r2SCAN predicts that ordered Mg0.5Zn0.5TiO3 in #146 has an excess enthalpy over a mechanical mixture of R-3 ZnTiO3 and R-3 MgTiO3 of -2.135 meV atom⁻¹.